Simulation summary

Task: estimate the r2SCAN+rVV10 result for Gd(C2H3O2)2(HCO2)·2H2O [No. 11].
Answer: heat of formation -1.1 eV per atom

Task: estimate the r2SCAN+rVV10 result for MgCd2Se3 [Cmc21].
Answer: heat of formation -1.0 eV per atom

Q: What does DFT (r2SCAN) give for Hf2Cu2Ga3 [No. 63]?
A: The heat of formation is -0.4 eV per atom.

Q: What does DFT (r2SCAN) give for Ta2WPd [No. 129]?
A: The heat of formation is -0.2 eV per atom.

Task: estimate the DFT (r2SCAN) result for CaLaTl2 [No. 225].
Answer: heat of formation -0.5 eV per atom

Task: estimate the DFT (r2SCAN) result for SnGeSi2 [I-42d].
Answer: heat of formation 0.1 eV per atom

Task: estimate the DFT (r2SCAN) result for La23Ti [No. 193].
Answer: heat of formation 0.0 eV per atom

Task: estimate the PBE0 result for Ca18Mg5PtO24 [No. 1].
Answer: heat of formation -2.8 eV per atom

Q: What does r2SCAN+D4 give for Bi3SCl7 [P3m1]?
A: The heat of formation is -1.1 eV per atom.

Q: What does r2SCAN+U give for Li2GaTi2IrO8 [No. 19]?
A: The heat of formation is -2.5 eV per atom.

Task: estimate the DFT (r2SCAN) result for Ti2Ge [P-62m].
Answer: heat of formation -0.7 eV per atom

Q: What does DFT (r2SCAN) give for KLaF4 [Pnma]?
A: The heat of formation is -4.0 eV per atom.

Q: What does DFT (r2SCAN) give for W6MoReSi16 [No. 51]?
A: The heat of formation is -0.3 eV per atom.

Q: What does DFT (r2SCAN) give for Cu2InAlSe2S2 [No. 1]?
A: The heat of formation is -0.7 eV per atom.

Q: What does rev-vdW-DF2 give for CdSn27O42 [No. 146]?
A: The heat of formation is -1.6 eV per atom.

Task: estimate the DFT (r2SCAN) result for CaCu5-type SrCu5 [P6/mmm].
Answer: heat of formation 0.0 eV per atom

Task: estimate the DFT (r2SCAN) result for ZnB144O23 [No. 8] (no spin).
Answer: heat of formation -0.7 eV per atom

Task: estimate the DFT-PBEsol result for LaIr2Si2 [No. 139].
Answer: heat of formation -1.1 eV per atom

Task: estimate the DFT (r2SCAN) result for TaCoSi [No. 216].
Answer: heat of formation -0.6 eV per atom

Task: estimate the r2SCAN+rVV10 result for CuMgZnTe3 [No. 12].
Answer: heat of formation -0.4 eV per atom

Q: What does r2SCAN+rVV10 give for CsTi8Sb9 [P-6m2]?
A: The heat of formation is -0.6 eV per atom.

Task: estimate the DFT (r2SCAN) result for ScW2AlB4 [No. 194].
Answer: heat of formation -0.5 eV per atom

Task: estimate the DFT (r2SCAN) result for La31SnO32Se8S16 [No. 25].
Answer: heat of formation -3.1 eV per atom

Task: estimate the DFT (r2SCAN) result for LiCa3RuO6 [R-3c].
Answer: heat of formation -2.5 eV per atom